the OH⁻-induced splitting of the Si–N bond of the water-solvated silicon nitride cluster Si(NH<sub>2</sub>)<sub>3</sub>-NH<sub>2</sub> (2 added explicit waters, c(etchant) = 1 mol/L, along the associative path) was studied in r²SCAN-D4/SMD//B3LYP-D4 (remark: this method missed its lab check; the change with temperature is unreliable; ωB97M-V's Si-N barriers are far below those from measured etch rates), where its decadic logarithm of the Eyring–Polanyi rate per bond in s⁻¹ at 80 °C with etchant at 1 mol dm⁻³ equals 1.3. aqueous ring-opening hydrolysis of SiF<sub>2</sub>NH(SiH<sub>2</sub>NH) (a cluster representing silicon nitride) via H<sub>3</sub>PO<sub>4</sub>-assisted Si–N cleavage at SiF<sub>2</sub>-NH (3 added explicit waters, c(etchant) = 1 mol/L, along the associative path) was studied in LC-ωPBE-D3(BJ)/SMD//B3LYP-D4 (remark: this method missed its lab check; the change with temperature is unreliable; another path, with a much lower barrier, may be taken instead; ωB97M-V's Si-N barriers are far below those from measured etch rates), where its decadic logarithm of the Eyring–Polanyi rate per bond in s⁻¹ at 80 °C with etchant at 1 mol dm⁻³ equals 5.5 and its decadic logarithm of the Eyring–Polanyi rate per bond in s⁻¹ at 160 °C with etchant at 1 mol dm⁻³ equals 5.8. Within ωB97M-V/SMD//B3LYP-D4, Ga–As bond oxidation in Ga(OH)<sub>2</sub>(H<sub>2</sub>O)-AsH<sub>2</sub> (GaAs cluster model) by aqueous H<sub>2</sub>O<sub>2</sub> (reactants plus 3 explicit H2O, etchant conc. 1 M, multistep oxidative route) (remark: this method missed its lab check; the change with temperature is unreliable; B3LYP-D4 and ωB97M-V disagree, so the saddle may be misplaced; probably too high, as this functional overestimates saddles with a long O-O bond; the metal has fewer neighbors than in many solids, so may react far more easily than its film; the metal may hold too few waters; ωB97M-V's barriers on metals are below measured ones) is found to have a decadic logarithm of the Eyring–Polanyi rate per bond in s⁻¹ at 80 °C with etchant at 1 mol dm⁻³ of -6.5. Ge–Ge bond scission in Ge(OH)<sub>3</sub>-GeH<sub>3</sub> (Ge cluster model) by aqueous OH⁻ in the presence of N(CH<sub>3</sub>)<sub>4</sub>⁺ (microsolvated by 3 additional H2O, c(preassociated etchant) = 1 mol/L, associative path) was studied in PBE0-D3(BJ)/SMD//B3LYP-D4 (remark: this method missed its lab check; the change with temperature is unreliable; ωB97M-V's barriers for Ge and SiGe are far above those from measured etch rates), where its decadic logarithm of the Eyring–Polanyi rate per bond in s⁻¹ at 80 °C with the pre-formed etchant complex at 1 mol dm⁻³ equals 1.4. Ga–P bond oxidation in GaCl<sub>2</sub>(H<sub>2</sub>O)-PH<sub>2</sub> (GaP cluster model) by aqueous H<sub>2</sub>O<sub>2</sub> (reactants plus 3 explicit H2O, etchant conc. 1 M, multistep oxidative route) was studied in r²SCAN-D4/SMD//B3LYP-D4 (remark: this method missed its lab check; the change with temperature is unreliable; B3LYP-D4 and ωB97M-V disagree, so the saddle may be misplaced; the metal has fewer neighbors than in many solids, so may react far more easily than its film; the metal may hold too few waters; ωB97M-V's barriers on metals are below measured ones), where its decadic logarithm of the Eyring–Polanyi rate per bond in s⁻¹ at 80 °C with etchant at 1 mol dm⁻³ equals 5.0. wet-chemical scission of the organosilicate low-k model compound Si(OH)<sub>2</sub>F–CH<sub>3</sub> at its Si–C bond by two molecules of HF in aqueous medium (microsolvated by 3 additional H2O, c(preassociated etchant) = 1 mol/L, associative path) was studied in LC-ωPBE-D3(BJ)/SMD//B3LYP-D4 (remark: this method missed its lab check; the change with temperature is unreliable; B3LYP-D4 and ωB97M-V disagree, so the saddle may be misplaced), where its decadic logarithm of the Eyring–Polanyi rate per bond in s⁻¹ at 80 °C with the pre-formed etchant complex at 1 mol dm⁻³ equals -10.0. Within LC-ωPBE-D3(BJ)/SMD//B3LYP-D4, the aqueous cleavage of the Si-O bond of Si(OH)3-OGe(OH)3 (a cluster model of SiGe's oxide) by F⁻ with NH4⁺ (3 further explicit waters, etchant at 1 mol/L, its parts already together, associative path) (remark: this method missed its lab check; the change with temperature is unreliable) is found to have a decadic logarithm of the Eyring–Polanyi rate per bond in s⁻¹ at 80 °C with the pre-formed etchant complex at 1 mol dm⁻³ of 4.0. Within LC-ωPBE-D3(BJ)/SMD//B3LYP-D4, Si–Si bond scission by HF<sub>2</sub>⁻ in water for the silicon model cluster SiH<sub>2</sub>(SiH<sub>3</sub>)–SiH<sub>3</sub> (2 added explicit waters, c(etchant) = 1 mol/L, along the associative path) (remark: this method missed its lab check; the change with temperature is unreliable) is found to have a decadic logarithm of the Eyring–Polanyi rate per bond in s⁻¹ at 80 °C with etchant at 1 mol dm⁻³ of -5.5. Within ωB97M-V/C-PCM//B3LYP-D4, Si-C bond breaking by H<sub>3</sub>PO<sub>4</sub> in the water-solvated Si(OSiH<sub>3</sub>)(OH)<sub>2</sub>-CH<sub>3</sub> cluster model of a low-permittivity organosilicate (3 more waters included explicitly, 1 mol dm⁻³ etchant, proceeds directly with no adduct) (remark: this method missed its lab check; the change with temperature is unreliable; a lower path may exist) is found to have a decadic logarithm of the Eyring–Polanyi rate per bond in s⁻¹ at 80 °C with etchant at 1 mol dm⁻³ of -15.9 and a decadic logarithm of the Eyring–Polanyi rate per bond in s⁻¹ at 160 °C with etchant at 1 mol dm⁻³ of -12.6. the wet-etch step in which H<sub>3</sub>PO<sub>4</sub> in water breaks the Sn-O bond of the SnO<sub>2</sub> cluster model Sn(OH)<sub>3</sub>-OSn(OH)<sub>3</sub> (1 explicit waters added, 1 mol/L etchant, incoming group attaches to the metal first) was studied in r²SCAN-D4/SMD//B3LYP-D4 (remark: this method missed its lab check; the change with temperature is unreliable; rough, as its top isn't a saddle; the metal has fewer neighbors than in many solids, so may react far more easily than its film; the metal may hold too few waters; ωB97M-V's barriers on metals are below measured ones; forms with a further bridge, which can be much lower, were left out), where its decadic logarithm of the Eyring–Polanyi rate per bond in s⁻¹ at 80 °C with etchant at 1 mol dm⁻³ equals 5.6 and its decadic logarithm of the Eyring–Polanyi rate per bond in s⁻¹ at 160 °C with etchant at 1 mol dm⁻³ equals 6.9. water-induced Si–Si bond scission in the Si(SiH<sub>3</sub>)(OH)<sub>2</sub>-SiH<sub>3</sub> cluster model of silicon in aqueous solution (no explicit water beyond the model, etchant concentration 1 mol·L⁻¹, direct mechanism, no adduct formed) was studied in DLPNO-CCSD(T)/CBS//B3LYP-D4 plus ωB97M-V/SMD solvation (remark: this method missed its lab check; the change with temperature is unreliable), where its log10(k<sub>Eyring</sub>/s⁻¹) per bond at 80 °C in pure water equals -9.8 and its log10(k<sub>Eyring</sub>/s⁻¹) per bond at 160 °C in pure water equals -6.5. Within PBE0-D3(BJ)/SMD//B3LYP-D4, Si–O bond scission in aqueous Si(OH)<sub>3</sub>-OSi(OSiH<sub>3</sub>)<sub>3</sub>, a molecular model of SiO<sub>2</sub>, by H2O with the aid of H<sub>3</sub>PO<sub>4</sub> (3 added explicit waters, c(etchant) = 1 mol/L, along the associative path) (remark: this method missed its lab check; the change with temperature is unreliable) is found to have a decadic logarithm of the Eyring–Polanyi rate per bond in s⁻¹ at 80 °C with etchant at 1 mol dm⁻³ of 1.3 and a decadic logarithm of the Eyring–Polanyi rate per bond in s⁻¹ at 160 °C with etchant at 1 mol dm⁻³ of 1.4. H<sub>3</sub>O⁺-assisted cleavage of the Hf–N bond in HfF<sub>3</sub>-NH<sub>2</sub> (a model cluster for the oxidized hafnium nitride surface) by HF in water (3 more waters included explicitly, 1 mol dm⁻³ etchant with its components already associated, metal first takes up the new ligand) was studied in r²SCAN-D4/SMD//B3LYP-D4 (remark: this method missed its lab check; the change with temperature is unreliable; the metal has fewer neighbors than in many solids, so may react far more easily than its film; the metal may hold too few waters; ωB97M-V's barriers on metals are below measured ones), where its decadic logarithm of the Eyring–Polanyi rate per bond in s⁻¹ at 80 °C with the pre-formed etchant complex at 1 mol dm⁻³ equals 6.1. neutral In–O bond hydrolysis in In(OH)F(H<sub>2</sub>O)–OIn(OH)<sub>2</sub>(H<sub>2</sub>O) (In<sub>2</sub>O<sub>3</sub> cluster model) in water (microsolvated by 3 additional waters, hydrolysis in pure water) was studied in PBE0-D3(BJ)/SMD//B3LYP-D4 (remark: this method missed its lab check; the change with temperature is unreliable; the metal has fewer neighbors than in many solids, so may react far more easily than its film; the metal may hold too few waters; ωB97M-V's barriers on metals are below measured ones; forms with a further bridge, which can be much lower, were left out), where its log10(k<sub>Eyring</sub>/s⁻¹) per bond at 80 °C in pure water equals 8.3 and its log10(k<sub>Eyring</sub>/s⁻¹) per bond at 160 °C in pure water equals 9.0. Within r²SCAN-D4/SMD//B3LYP-D4, the aqueous cleavage of the Al-N bond of AlCl2(H2O)-NH2 (a cluster model of AlN) by HCl (3 further explicit waters, etchant at 1 mol/L, its parts already together, a path on which the metal first binds the new group) (remark: this method missed its lab check; the change with temperature is unreliable; the metal has fewer neighbors than in many solids, so may react far more easily than its film; the metal may hold too few waters; ωB97M-V's barriers on metals are below measured ones) is found to have a decadic logarithm of the Eyring–Polanyi rate per bond in s⁻¹ at 80 °C with the pre-formed etchant complex at 1 mol dm⁻³ of -0.3. Si-H oxidation in SiH<sub>2</sub>(NH<sub>2</sub>)-H by aqueous HO<sub>2</sub>⁻ (H-rich nitride or polysilazane cluster model) (reactants plus 3 explicit H2O, etchant conc. 1 M, multistep oxidative route) was studied in ωB97M-V/C-PCM//B3LYP-D4 (remark: this method missed its lab check; the change with temperature is unreliable; probably overstates the barrier, as another protonated group would leave first; probably too high, as this functional overestimates saddles with a long O-O bond), where its decadic logarithm of the Eyring–Polanyi rate per bond in s⁻¹ at 80 °C with etchant at 1 mol dm⁻³ equals 2.6. the aqueous cleavage of the Si-O bond of Si(OH)3-OSiH3 (a cluster model of SiO2) by water (helped by H3PO4) (3 further explicit waters, etchant at 1 mol/L, associative path) was studied in r²SCAN-D4/SMD//B3LYP-D4 (remark: this method missed its lab check; the change with temperature is unreliable), where its decadic logarithm of the Eyring–Polanyi rate per bond in s⁻¹ at 80 °C with etchant at 1 mol dm⁻³ equals 0.2 and its decadic logarithm of the Eyring–Polanyi rate per bond in s⁻¹ at 160 °C with etchant at 1 mol dm⁻³ equals 0.4. Within PBE0-D3(BJ)/SMD//B3LYP-D4, the combined attack of HF and H<sub>3</sub>O⁺ on a Si(OH)<sub>3</sub>-OSi(OH)<sub>2</sub>F cluster representing SiO<sub>2</sub> with Si–O bond rupture in aqueous medium (microsolvated by 3 additional H2O, c(preassociated etchant) = 1 mol/L, associative path) (remark: this method missed its lab check; the change with temperature is unreliable; a lower path may exist) is found to have a decadic logarithm of the Eyring–Polanyi rate per bond in s⁻¹ at 80 °C with the pre-formed etchant complex at 1 mol dm⁻³ of 2.0. the aqueous reaction of HF<sub>2</sub>⁻ and NH<sub>4</sub>⁺ with Si(NH<sub>2</sub>)(OH)<sub>2</sub>-NH<sub>2</sub> (a model cluster for Si3N4) that breaks the Si–N bond (microsolvated by 3 additional H2O, c(preassociated etchant) = 1 mol/L, associative path) was studied in r²SCAN-D4/SMD//B3LYP-D4 (remark: this method missed its lab check; the change with temperature is unreliable; ωB97M-V's Si-N barriers are far below those from measured etch rates), where its decadic logarithm of the Eyring–Polanyi rate per bond in s⁻¹ at 80 °C with the pre-formed etchant complex at 1 mol dm⁻³ equals 9.5. Ge–Ge bond scission in GeH<sub>2</sub>(OH)-GeH<sub>3</sub> (Ge cluster model) by aqueous HF<sub>2</sub>⁻ in the presence of NH<sub>4</sub>⁺ (explicit solvation by 3 extra waters, 1 molar etchant in preassociated form, direct channel, not via an adduct) was studied in ωB97M-V/C-PCM//B3LYP-D4 (remark: this method missed its lab check; the change with temperature is unreliable; ωB97M-V's barriers for Ge and SiGe are far above those from measured etch rates), where its decadic logarithm of the Eyring–Polanyi rate per bond in s⁻¹ at 80 °C with the pre-formed etchant complex at 1 mol dm⁻³ equals -8.5. oxidation of Si(SiH<sub>3</sub>)(OH)<sub>2</sub>-H at its Si-H bond by H<sub>2</sub>O<sub>2</sub> with added HCl in aqueous solution (cluster model of Si) (stepwise oxidation mechanism, with 3 additional explicit waters, etchant as a preformed complex at 1 M) was studied in DLPNO-CCSD(T)/CBS//B3LYP-D4 plus ωB97M-V/SMD solvation (remark: this method missed its lab check; the change with temperature is unreliable), where its decadic logarithm of the Eyring–Polanyi rate per bond in s⁻¹ at 80 °C with the pre-formed etchant complex at 1 mol dm⁻³ equals -4.1. Within ωB97M-V/C-PCM//B3LYP-D4, the combined attack of HF and H<sub>3</sub>O⁺ on an In(OH)<sub>2</sub>(H<sub>2</sub>O)-OIn(OH)<sub>2</sub>(H<sub>2</sub>O) cluster representing In<sub>2</sub>O<sub>3</sub> with In–O bond rupture in aqueous medium (3 more waters included explicitly, 1 mol dm⁻³ etchant with its components already associated, metal first takes up the new ligand) (remark: this method missed its lab check; a structure keeps a stray imaginary mode; the metal has fewer neighbors than in many solids, so may react far more easily than its film; the metal may hold too few waters; ωB97M-V's barriers on metals are below measured ones; forms with a further bridge, which can be much lower, were left out) is found to have a decadic logarithm of the Eyring–Polanyi rate per bond in s⁻¹ at 25 °C with the pre-formed etchant complex at 1 mol dm⁻³ of 1.1. the combined attack of HF and H<sub>3</sub>O⁺ on a GeH<sub>2</sub>(OH)-SiH<sub>3</sub> cluster representing SiGe with Ge–Si bond rupture in aqueous medium (explicit solvation by 3 extra waters, 1 molar etchant in preassociated form, direct channel, not via an adduct) was studied in r²SCAN-D4/SMD//B3LYP-D4 (remark: this method missed its lab check; the change with temperature is unreliable; ωB97M-V's barriers for Ge and SiGe are far above those from measured etch rates), where its decadic logarithm of the Eyring–Polanyi rate per bond in s⁻¹ at 80 °C with the pre-formed etchant complex at 1 mol dm⁻³ equals -12.3. the aqueous cleavage of the Si-N bond of SiF3-N(CH3)SiH3 (a cluster model of SiCN) by water (3 further explicit waters, in pure water, associative path) was studied in ωB97M-V/C-PCM//B3LYP-D4 (remark: this method missed its lab check; the change with temperature is unreliable; ωB97M-V's Si-N barriers are far below those from measured etch rates), where its log10(k<sub>Eyring</sub>/s⁻¹) per bond at 80 °C in pure water equals 2.6 and its log10(k<sub>Eyring</sub>/s⁻¹) per bond at 160 °C in pure water equals 2.9. Within DLPNO-CCSD(T)/CBS//B3LYP-D4 plus ωB97M-V/SMD solvation, the aqueous cleavage of the Si-Si bond of SiH3-SiH3 (a cluster model of silicon) by F⁻ (6 further explicit waters, etchant at 1 mol/L, associative path) (remark: this method missed its lab check; the change with temperature is unreliable; rough, as its top isn't a saddle) is found to have a decadic logarithm of the Eyring–Polanyi rate per bond in s⁻¹ at 80 °C with etchant at 1 mol dm⁻³ of -1.0. Within r²SCAN-D4/SMD//B3LYP-D4, H<sub>3</sub>O⁺-assisted hydrolysis of Si(OH)<sub>3</sub>–CH<sub>3</sub> (a cluster mimicking low-k organosilica) at the Si–C bond in water (2 extra explicit H2O, [etchant] = 1 M, dissociative mechanism) (remark: this method missed its lab check; the change with temperature is unreliable; probably too high, as the hydronium must stay beside the bond) is found to have a decadic logarithm of the Eyring–Polanyi rate per bond in s⁻¹ at 80 °C with etchant at 1 mol dm⁻³ of -10.6 and a decadic logarithm of the Eyring–Polanyi rate per bond in s⁻¹ at 160 °C with etchant at 1 mol dm⁻³ of -7.8. the aqueous cleavage of the Si-O bond of Si(OH)F2-OSiH3 (a cluster model of SiO2) by H3PO4 (1 further explicit water, etchant at 1 mol/L, associative path) was studied in DLPNO-CCSD(T)/CBS//B3LYP-D4 plus ωB97M-V/SMD solvation (remark: this method missed its lab check; the change with temperature is unreliable), where its decadic logarithm of the Eyring–Polanyi rate per bond in s⁻¹ at 80 °C with etchant at 1 mol dm⁻³ equals 2.2 and its decadic logarithm of the Eyring–Polanyi rate per bond in s⁻¹ at 160 °C with etchant at 1 mol dm⁻³ equals 2.3. the aqueous oxidation of the Si-Si bond of SiH(OSiH3)(SiH3)-SiH3 (a cluster model of silicon's native oxide) by H2O2 with NH3 (3 further explicit waters, etchant at 1 mol/L, its parts already together, multistep oxidation) was studied in ωB97M-V/C-PCM//B3LYP-D4 (remark: this method missed its lab check; the change with temperature is unreliable), where its decadic logarithm of the Eyring–Polanyi rate per bond in s⁻¹ at 80 °C with the pre-formed etchant complex at 1 mol dm⁻³ equals 3.0. HF-assisted peracetic acid oxidation of the Si–H bond in Si(SiH<sub>3</sub>)(OH)<sub>2</sub>-H in water (Si cluster model) (stepwise oxidation mechanism, with 3 additional explicit waters, etchant as a preformed complex at 1 M) was studied in LC-ωPBE-D3(BJ)/SMD//B3LYP-D4 (remark: this method missed its lab check; the change with temperature is unreliable), where its decadic logarithm of the Eyring–Polanyi rate per bond in s⁻¹ at 80 °C with the pre-formed etchant complex at 1 mol dm⁻³ equals -6.0. the aqueous cleavage of the Si-H bond of SiH-H on an edge of a ten-atom cage cut from silicon and capped with H, as on a (100) face (a cluster model of silicon) by HF with H3O⁺ (explicit solvation by 3 extra waters, 1 molar etchant in preassociated form, direct channel, not via an adduct) was studied in PBE0-D3(BJ)/SMD//B3LYP-D4 (remark: this method missed its lab check; the change with temperature is unreliable), where its decadic logarithm of the Eyring–Polanyi rate per bond in s⁻¹ at 80 °C with the pre-formed etchant complex at 1 mol dm⁻³ equals -3.1. the joint attack of HF and H<sub>3</sub>O⁺ on Si(OH)<sub>3</sub>-OTi(OH)<sub>3</sub> (a cluster representing titanium silicate) that breaks the Si–O bond in water (microsolvated by 3 additional H2O, c(preassociated etchant) = 1 mol/L, associative path) was studied in ωB97M-V/C-PCM//B3LYP-D4 (remark: this method missed its lab check; the change with temperature is unreliable; the metal has fewer neighbors than in many solids, so may react far more easily than its film; the metal may hold too few waters; forms with a further bridge, which can be much lower, were left out), where its decadic logarithm of the Eyring–Polanyi rate per bond in s⁻¹ at 80 °C with the pre-formed etchant complex at 1 mol dm⁻³ equals 8.9. neutral Ti–O bond hydrolysis in Ti(OH)<sub>2</sub>F–OTi(OH)<sub>3</sub> (TiO<sub>2</sub> cluster model) in water (microsolvated by 3 additional waters, hydrolysis in pure water) was studied in r²SCAN-D4/SMD//B3LYP-D4 (remark: this method missed its lab check; the change with temperature is unreliable; the metal has fewer neighbors than in many solids, so may react far more easily than its film; the metal may hold too few waters; ωB97M-V's barriers on metals are below measured ones; forms with a further bridge, which can be much lower, were left out), where its log10(k<sub>Eyring</sub>/s⁻¹) per bond at 80 °C in pure water equals 5.9 and its log10(k<sub>Eyring</sub>/s⁻¹) per bond at 160 °C in pure water equals 6.9.